Simulation summary

With PBEsol, we obtain for In3Bi3Se8 in R-3m a formation enthalpy of -0.37 eV per atom.